First-principles data

MoSi2 (I4/mmm, #139), C11b structure, under a constant hydrostatic pressure of 4 GPa, in tension along [001], other stresses relaxed, stress and strain counted from the hydrostatic state
functional: r²SCAN
distance between the Mo-Si neighbours that the load stretches most (at 0% tensile strain): 2.606 Å
distance between the Mo-Si neighbours that the load stretches most (at 1% tensile strain): 2.633 Å
distance between the Mo-Si neighbours that the load stretches most (at 2.5% tensile strain): 2.675 Å
distance between the Mo-Si neighbours that the load stretches most (at 5% tensile strain): 2.746 Å
distance between the Mo-Si neighbours that the load stretches most (at 7.5% tensile strain): 2.822 Å
distance between the Mo-Si neighbours that the load stretches most (at 10% tensile strain): 2.899 Å